Simulation summary

formula & space group & case & method & lowest optical phonon frequency at Γ (imaginary shown as negative) [cm-1] \\
\hline
SiGeN₂O & No. 1 & +1.5% isotropic strain within the (001) plane & DFT (r2SCAN) & 150.8 \\
Mg2La2Pd & I4/mmm & - & DFT (PBEsol) & 50.32 \\